a single Ni adatom on Co(0001) under 1.5% of biaxial tension | RPBE | distance to the nearest Co atom (at the easiest hop's saddle) 2.27 Å | height above the clean surface's outermost atom (at the easiest hop's saddle) 1.78 Å | Bader charge (at the easiest hop's saddle) -0.06 e | magnitude of its Hirshfeld spin moment (at the easiest hop's saddle) 0.96 μB